{"formula": "4H-SiC", "sg": "P63mc", "case": "vacancy of Si next to interstitial O, on the hexagonal site of Si, net spin 1 μB at charge +1 and 0 μB at charge 0", "xc": "DD-r2SCAN + one-dimensional multiphonon theory with HSE06 coupling", "remark": "the same atoms are lower as another defect; the spin is unsure; may be a broken-symmetry spin state; the carrier changes its orbital on the way; such values missed their lab check badly, and real capture can be far faster", "hole trapping cross-section at 300 K, direct multiphonon mechanism, trap charge 0 before capture [cm²]": 5e-16}
{"formula": "HfO2", "sg": "Pca21", "case": "In on Hf's site, net spin 0 μB at charge -1 and 1 μB at charge -2", "xc": "DD-r2SCAN + one-dimensional multiphonon theory with HSE06 coupling", "remark": "one charge is never the lowest (negative U); from an extrapolated curve; such values missed their lab check badly, and real capture can be far faster", "electron capture cross section by direct multiphonon emission at 300 K for the defect in charge state -1 [cm²]": 2.7e-18}